Calculated properties

According to hybrid DFT (HSE06), Al$_3$PAsSb (No. 20) (at 1.5 GPa) has a calculated band gap of 1.82 eV.

According to hybrid DFT (HSE06), MoPt$_3$ (No. 47) has a formation enthalpy of -0.30 eV atom⁻¹.

At the DFT (PBEsol) level, ordered Mg$_{0.2}$Zn$_{0.8}$S$_{0.6}$Se$_{0.4}$ (No. 160) (using the CdZn$_4$S$_3$Se$_2$ cell parameters) shows a calculated minimum vertical band gap of 1.451 eV.

At the SevenNet-0 (machine-learned potential) level, Sc$_2$Ru$_3$Pt (No. 166) shows a mean atomic volume of 16.9 Å³/atom.

At the DFT (PBEsol) level, Al$_6$NP$_4$As (No. 156) shows a C33 of 188.7 GPa, a C44 of 38.14 GPa, a VRH Poisson's ratio of 0.319, a Vickers hardness predicted by an empirical model of 5.622 GPa, a polycrystalline P-wave velocity of 7.173 km s⁻¹ and a polycrystalline shear wave velocity of 3.700 km s⁻¹.

At the TM level, Ca3AsIBr2 (P4/mmm, tetragonal) shows a hole effective mass m$_h$* harmonically averaged over directions of 0.369 mₑ.

At the DFT (PBEsol) level, Mg$_2$CdSe$_3$ (No. 9) shows a static dielectric constant of 8.2.

At the PET-OMat-S (machine-learned potential) level, GeSi7 (P-4m2) (+3% biaxial strain in the (001) plane) shows a mean atomic volume of 21.5 Å³/atom.

According to DFT (r2SCAN), LaYO$_2$ (No. 166) (at 1.5 GPa) has a softest optical mode frequency at q = 0 (negative if unstable) of 96.25 1/cm.

According to DFT (PBEsol), BaPt$_3$Ni$_2$ (No. 191) has an average DOS within approximately ±0.2 eV of the Fermi level of 0.854 states/eV per atom, a G$_H$ of 74.61 GPa, a Hill-averaged Young's modulus of 194.1 GPa, a C11 of 250.8 GPa, a C12 of 107.2 GPa and a C13 of 117.6 GPa.

According to HSE06@PBE, Cs2TeICl5 (I4mm) has a calculated band gap of 2.88 eV.

According to DFT-LDA, Ti$_2$RuPtGa$_2$ (No. 187) has a mean atomic volume of 14.3 Å³/atom.

According to DFT (r2SCAN), ZnMoN2 (P63/mmc) (-0.75% biaxial strain in the (10-10) plane) has a total energy per atom referenced to zero strain of 1.911 meV atom⁻¹ and a half-trace of the in-plane stress tensor (compression negative) of -4.228 GPa.

At the hybrid DFT (HSE06) level, K4BaSnSe2Te2 (Pm, no. 6) shows a calculated minimum vertical band gap of 1.837 eV.

At the DFT-LDA level, WSnS2Se2 (P-3m1) shows a formation enthalpy of -0.37 eV atom⁻¹.

According to OFR2, MoRhPt (No. 107) has a mean atomic volume of 14.6 Å³/atom.

According to SG4, BaGa$_4$Al$_3$ (No. 123) has a calculated band gap of 0.00 eV.

At the hybrid DFT (HSE06) level, Sc2RuPt (P4/mmm) (+1% biaxial strain in the (100) plane) shows a softest optical mode frequency at q = 0 (negative if unstable) of 126.8 1/cm.

At the DFT (PBEsol) level, PbSiGe2 (C2/m) (+2% uniaxial strain along [010]) (remark: without LO-TO splitting) shows a top zone-centre optical mode of 363 1/cm.

According to v2-sregTM, Ag2BeSiTe4 (I-42m, tetragonal) has a hole effective mass m$_h$* harmonically averaged over directions of 0.206 mₑ.

At the optB86b-vdW level, calcium ferrite-type strontium indium oxide (-3% (010) biaxial strain) shows a calculated minimum vertical band gap of 2.140 eV. In the lab, unstrained SrIn2O4 (tunnel structure, Pnma) shows a band gap of 3.6 eV.

According to DFT (PBEsol), MgMoCu2 (P4/mmm) (remark: without LO-TO splitting) has a top zone-centre optical mode of 268 1/cm.

According to mBEEF, CdZnSnSe$_4$ (No. 82) (+2% (001) biaxial strain) has a total energy per atom referenced to zero strain of 3.163 meV atom⁻¹ and a half-trace of the in-plane stress tensor (compression negative) of 0.953 GPa.

At the DFT (PBEsol) level, Cu2HgSnTe2Se2 (Fmm2, no. 42) shows a formation enthalpy of -0.17 eV atom⁻¹.